crystal & space group & functional & remark & result \\
\hline
LuAlB$_{2}$O$_{6}$ & R$\bar{3}$ & r2SCAN & - & mean electron mass 1.35 electron masses \\
YScAg2S4 & Cmm2 & r2SCAN & - & energy of formation -1.5 eV per atom \\
Li2ThGeSe3S & Pm & PBEsol & - & volume 22 Å³ per atom \\
B5N4As & I-4m2 & HSE06 & - & calculated band gap 0.8 eV \\
Ti$_{4}$NiGaC$_{2}$ & P$\bar{6}$m2 & r2SCAN & - & volume 13 Å³ per atom \\
SrPbF6 & R-3m & PBEsol & - & energy of formation -2.7 eV per atom \\
BaTi$_{2}$Ir$_{2}$ & I4/mmm & PET-OMat-S (machine-learned potential) & without LO-TO splitting & top optical phonon 274 cm⁻¹ \\
Ti$_{2}$RhCuAl$_{2}$ & P$\bar{6}$m2 & HSE06 & - & volume 15 Å³ per atom \\
Ru4CuAl5 & P4/mmm & TPSS & - & calculated band gap 0.0 eV \\
LaCo$_{3}$Cu$_{2}$ & P6/mmm & r2SCAN & doubtful: the average over energy may be far from the value at the Fermi level itself, and can even change the other way & density of states within about 0.4 eV of the Fermi level 0.604 states/eV per atom \\
SrLa$_{2}$S$_{2}$F$_{4}$ & I4/mmm & r²SCAN+rVV10 & - & hole mass (harmonic mean over directions) 0.655 m_e \\
Ta$_{2}$Pt & I4/mmm & EAM (force field) & doubtful: it relaxed to a cell whose proportions differ from the given one's by over 8%; without LO-TO splitting & top optical phonon 133 cm⁻¹ \\